Calculated properties

- beta-GaAlO3 (space group C2/m), (100) surface, 5.9 Å film: LAK EA 3.52 eV
- LiN₃Si₂ (110) (space group Cmc2₁), t_film = 13.7 Å: HSE06@PBE EA 1.35 eV
- SbScSe₂Te (space group R3m), ultrathin sheet, thickness of 2 layers: PBE+D3(BJ) (remark: doubtful) EA 5.55 eV
- As₃Ga₂In₂P (112̄0) (space group R3m), t_film = 8.2 Å: r²SCAN EA 3.86 eV
- CdO₃Zn₂ (112̄0) (space group P3m1), t_film = 6.7 Å: GGA-PBE EA 4.80 eV
- GaAl4As5 (space group I-4), (100) surface, 4.5 Å film: GGA-PBEsol EA 4.61 eV
- 1T-SSeSn, ultrathin sheet, thickness of 4 layers: PBE+D3(BJ) (remark: doubtful) EA 5.89 eV
- aluminium nitride, slab cut parallel to the (110) plane, ≈11-Å-thick layer: r²SCAN EA 2.71 eV